Al0.75Sc0.25N in the flat-layer P6_3/mmc-type hexagonal structure (planarity imposed), 16.7% of cation sites occupied by La, epitaxial constraint: wurtzite-phase (0001), biaxial strain 0%, single quasirandom configuration, Al28Sc12La8N48 by r2SCAN (remark: not checked against measurements) => a lattice parameter 3.370 Å, c-axis lattice constant 5.035 Å
Ce-alloyed polar Pca2₁ ZrO2 with Ce on 6.25% of cation sites, zero pressure, one Zr30Ce2O64 SQS by r2SCAN => a lattice parameter 5.305 Å, cell parameter b 5.098 Å, c-axis lattice constant 5.125 Å
zinc-blende-type ZnO alloyed with Li and Ga at cation fractions of 4.17% and 4.17%, respectively, zero pressure, one Zn44Li2Ga2O48 SQS by r2SCAN+rVV10 (remark: not checked against measurements) => a lattice parameter 4.530 Å
Pca2_1 ZrO2:(Gd,Ge) with 12.5% Gd and 6.25% Ge on the cation sublattice and 3.12% charge-compensating V_O on the O sublattice, zero pressure, one Zr26Gd4Ge2O62 SQS by LDA (remark: not checked against measurements; the polar phase is strongly distorted) => a lattice parameter 5.198 Å, cell parameter b 5.067 Å, c-axis lattice constant 5.086 Å
Sr-doped polar orthorhombic Hf0.75Zr0.25O2 (Pca2₁) with Sr on 6.25% of cation sites and charge-compensating vacancies on 3.12% of O sites, zero pressure, one Hf23Zr7Sr2O62 SQS by PBEsol (remark: not checked against measurements) => a lattice parameter 5.260 Å, cell parameter b 5.031 Å, c-axis lattice constant 5.099 Å
Ce-alloyed polar Pca2₁ ZrO2 with Ce on 6.25% of cation sites, (001) film, -1% biaxial strain, one Zr30Ce2O64 SQS by PBEsol (remark: not checked against measurements) => a lattice parameter 5.221 Å, cell parameter b 5.026 Å, c-axis lattice constant 5.134 Å
Al0.67Sc0.33N in the flat-layer P6_3/mmc-type hexagonal structure (planarity imposed), 12.5% of cation sites occupied by Y, zero pressure, one Al26Sc16Y6N48 SQS by r2SCAN+rVV10 (remark: not checked against measurements) => a lattice parameter 3.512 Å, c-axis lattice constant 4.425 Å
CaCu5-type LaCu5 by r2SCAN => unit-cell parameter a 5.154 Å, c lattice constant 4.053 Å [measured: a = 5.18, c = 4.13 Å (D2d)]
Al0.75Sc0.25N in the flat-layer P6_3/mmc-type hexagonal structure (planarity imposed), 8.33% of cation sites occupied by Y, epitaxial constraint: wurtzite-phase (0001), biaxial strain -1%, single quasirandom configuration, Al32Sc12Y4N48 by PBEsol (remark: not checked against measurements) => a lattice parameter 3.257 Å, c-axis lattice constant 4.587 Å
Ca/Nb co-doped rocksalt GaN with 4.17% Ca and 2.08% Nb on the cation sites, zero pressure, one Ga45Ca2NbN48 SQS by PBEsol (remark: not checked against measurements) => a lattice parameter 4.257 Å
w-GaN:In with In at 16.7% of cation sites, (0001) film, +2% biaxial strain, one Ga40In8N48 SQS by PBEsol (remark: not checked against measurements) => a lattice parameter 3.306 Å, c-axis lattice constant 5.214 Å
wz-ZnO with La and compensating vacancies on 4.17% and 2.08% of the cation lattice sites, respectively, zero pressure, one Zn45La2O48 SQS by HSE06 (remark: not checked against measurements) => a lattice parameter 3.264 Å, c-axis lattice constant 5.265 Å
rutile-type TiO2 with 1 Hf substituted for Ti per 8 formula units, film orientation: (001), biaxial strain: 0%, space group: C2/m, axes: ideal rutile cell with a ≤ b by PBEsol (remark: not checked against measurements) => unit cell parameter a 4.631 Å, unit-cell edge length b 4.631 Å, c lattice parameter 2.977 Å, formula-unit volume 31.92 Å³, maximum lattice angle deviation from 90° 0.7 °
rutile cell of 8 TiO2 formula units with 1 Ti replaced with Al and 1 H inserted interstitially, most stable candidate in the search, (101) layer of P1 symmetry locked in plane to the IrO2 lattice, rutile prototype axes by PBEsol (remark: not checked against measurements; for one orientation of the dopants) => unit cell parameter a 4.686 Å, unit-cell edge length b 4.413 Å, c lattice parameter 2.942 Å, formula-unit volume 30.42 Å³, maximum lattice angle deviation from 90° 0.8 °
lutetium-doped GaN, rocksalt phase, doping level 4.17% of cation sites, zero pressure, one Ga46Lu2N48 SQS by LDA (remark: not checked against measurements) => a lattice parameter 4.209 Å
layered h-AlN (constrained flat) with 12.5 cat.% Be and charge-compensating nitrogen vacancies (4.17% of N sites), zero pressure, one Al42Be6N46 SQS by LDA (remark: not checked against measurements) => a lattice parameter 3.259 Å, c-axis lattice constant 4.073 Å